First-principles data

| Compound | Symmetry | Case | Theory | Remark | Result |
|---|---|---|---|---|---|
| InGaZnO4 (amorphous) | - | Zn atom (bonded to 4 O; to 5 O without the defect; 2.35 Å from the defect) at an O vacancy holding one H (charge -1; as H on metal; the missing O was bonded to 1 In and 2 Zn; nearest metals Zn at 1.9 Å, In at 2.2 Å, Zn at 2.4 Å, Ga at 3.0 Å and Zn at 3.5 Å) | LAK on r2SCAN geometries | such values missed their lab check; a learned potential made the glass; metals trap two of the electrons, and in HSE06 such forms are almost never as stable as charge +1 | ⁶⁷Zn NQCC (C_Q) -15.1 MHz |
| the gas-phase dissociative electron attachment e⁻ + MeOCH2CH2OMe → CH3OCH2CH2OCH2⁻ + H | - | parent molecule: 1,2-dimethoxyethane | CCSD(T)//ωB97X-D3(BJ) | not checked against measurements | minimum energy thermochemically required for the reaction at 0 K 3.95 eV |
| Br in place of one Si atom 0.6 Å below the Si-terminated hexagonal MoSi2(10-11) surface | - | Br displaced from the lattice site after relaxation | rev-vdW-DF2 | - | height of the bromine atom over the uppermost atoms of the pristine surface 0.42 Å; Br off-centering distance 1.52 Å; minimum Br–Mo interatomic distance 2.60 Å; Bader charge on Br -0.47 e; Δr_max (host atoms) 1.06 Å |
| wurtzite AlN with La on 4.17% of the cation sites | - | stress-free, one quasi-random Al46La2N48 cell | LDA | the same calculation in r2SCAN+rVV10 missed its lab check | thickness coupling coefficient kt² 8.1 % |
| β-Si3N4(0001) surface terminated with 6.0 NH2 and 6.0 NH per nm² | - | band of the scissor of NH2 bonded to Si (4 modes per cell) at the reacting site after the step Mo(CO)6 → Mo(CO)5* + CO, lateral cell size 1.5 nm² | PBEsol | not checked against measurements; the product may have lower forms | surface-normal component of the infrared intensity per cell 73 km/mol |
| monoclinic HfO2 | P2_1/c, monoclinic | W on the Hf site (W_Hf), charge -1, spin 3/2, about C1 symmetry, nucleus: Hf with 7 O at 2.04 to 2.24 Å, 3.41 Å from the atom with the most spin | r2SCAN on HSE06 geometries | hardly checked against measurements for such a metal; the isotropic part lacks core polarization | ¹⁷⁷Hf isotropic hyperfine parameter a_iso 4.68 MHz; b(¹⁷⁷Hf) in A∥ = a + 2b 0.11 MHz |
| (110) face of silicon capped with chlorine atoms | - | reaction Ge2H6(g) + Cl* → GeH3* + GeH3Cl(g) (exchange with a surface group; the two bonds swap partners) at a surface Si atom, 1.25 nm² slab cell | r2SCAN+rVV10 | includes the strain of a crowded layer | zero-point energy correction to the adsorption energy before reaction 0.02 eV; ZPE contribution to the overall reaction energy, with reactants and products both at infinite separation 0.03 eV |
| paratellurite (TeO2) | - | Na on the Te site (Na_Te) | HSE06 | - | q_max (stable charge states) 1 e; q_min (lowest stable charge state) -3 e |